Computed values

Compound, Space group, Case, Method, Remark, Result
m-HfO2, -, "Tc dopant on a Hf site, charge -1, spin 1, about C1 symmetry, nucleus: O with 3 Hf at 2.12 to 2.23 Å and 1 Tc at 2.23 Å, 2.23 Å from the atom with the most spin", PBEsol on HSE06 geometries, -, ¹⁷O isotropic hyperfine coupling constant -6.54 MHz; ¹⁷O anisotropic HFCC A_aniso (A∥ = A_iso + 2A_aniso) -2.05 MHz; ¹⁷O NQCC -1.64 MHz; Voronoi spin population of the atom 0.033 electrons
zincite (ZnO), -, "Cu-N pair (Cu_Zn–N_O), charge -1, spin 1/2, about C3v symmetry, nucleus: O with 4 Zn at 1.95 to 2.03 Å, 4.91 Å from the atom with the most spin, mean of 3 alike", hybrid DFT (HSE06), -, ¹⁷O isotropic hyperfine coupling constant -5.50 MHz; ¹⁷O anisotropic HFCC A_aniso (A∥ = A_iso + 2A_aniso) -0.93 MHz; ¹⁷O NQCC 0.56 MHz; η 0.16; Voronoi spin population of the atom 0.005 electrons; s-orbital spin population in the atom's PAW sphere 0.001 electrons
rock-salt MgO, -, "Li-vacancy pair (Li_Mg–V_O), charge 0, spin 1/2, about C4v symmetry, nucleus: O with 6 Mg at 2.09 to 2.13 Å, 2.09 Å from the atom with the most spin, mean of 4 alike", r²SCAN on HSE06 geometries, in a test radical the isotropic part was over 25% off the all-electron value, ¹⁷O isotropic hyperfine coupling constant -19.2 MHz; ¹⁷O anisotropic HFCC A_aniso (A∥ = A_iso + 2A_aniso) -3.69 MHz
alpha-Al2O3, R-3c, "Hf on Al's site next to interstitial O, charge +2, spin 1/2, about C1 symmetry, nucleus: O with 3 Al at 1.86 to 2.01 Å and 1 Hf at 1.99 Å, 2.37 Å from the atom with the most spin", PBEsol on HSE06 geometries, -, ¹⁷O isotropic hyperfine coupling constant -1.91 MHz; ¹⁷O anisotropic HFCC A_aniso (A∥ = A_iso + 2A_aniso) -6.01 MHz; ¹⁷O NQCC 2.29 MHz; Voronoi spin population of the atom 0.034 electrons
alpha-quartz GeO2, -, "Hf substituting for Ge (Hf_Ge), charge +1, spin 1/2, about C1 symmetry, nucleus: O with 1 Ge at 1.85 Å and 1 Hf at 2.11 Å, with the most spin", r²SCAN on HSE06 geometries, in a test radical the isotropic part was over 25% off the all-electron value, ¹⁷O isotropic hyperfine coupling constant -80.0 MHz; ¹⁷O anisotropic HFCC A_aniso (A∥ = A_iso + 2A_aniso) -103 MHz
monoclinic ZrO2, -, "Al-Al pair (Al_Zr–Al_Zr), charge -1, spin 1/2, about C1 symmetry, nucleus: O with 1 Al at 1.84 Å and 2 Zr at 2.19 to 2.23 Å, 2.4 Å from the atom with the most spin", hybrid DFT (HSE06), this charge is never the stable one, ¹⁷O isotropic hyperfine coupling constant -40.7 MHz; ¹⁷O anisotropic HFCC A_aniso (A∥ = A_iso + 2A_aniso) -29.4 MHz; ¹⁷O NQCC -2.60 MHz; η 0.57; Voronoi spin population of the atom 0.173 electrons; s-orbital spin population in the atom's PAW sphere 0.006 electrons
ZrHfO4, #7, "Ag substituting for Hf (Ag_Hf), polar orthorhombic phase, Hf and Zr in alternate (001) planes, charge +1, spin 1, about C1 symmetry, nucleus: O with 1 Ag at 2.06 Å, 1 Hf at 2.20 Å and 2 Zr at 2.20 to 2.34 Å, 2.52 Å from the atom with the most spin", hybrid DFT (HSE06), "a lower, rearranged state exists", ¹⁷O isotropic hyperfine coupling constant -11.2 MHz; ¹⁷O anisotropic HFCC A_aniso (A∥ = A_iso + 2A_aniso) -5.56 MHz; ¹⁷O NQCC -5.32 MHz; η 0.13; Voronoi spin population of the atom 0.084 electrons; s-orbital spin population in the atom's PAW sphere 0.003 electrons
beta-Ga2O3, -, "Al-Be pair (Al_Ga–Be_Ga), charge +1, spin 1, on the Ga site with 4 O at a mean 1.84 Å and the Ga site with 6 O at a mean 2.00 Å, about C1 symmetry, nucleus: O with 1 Be at 1.80 Å and 2 Ga at 2.16 to 2.18 Å, with the most spin", hybrid DFT (HSE06), -, ¹⁷O isotropic hyperfine coupling constant -28.0 MHz; ¹⁷O anisotropic HFCC A_aniso (A∥ = A_iso + 2A_aniso) -65.9 MHz; ¹⁷O NQCC -14.1 MHz; η 0.17; Voronoi spin population of the atom 0.929 electrons; s-orbital spin population in the atom's PAW sphere 0.014 electrons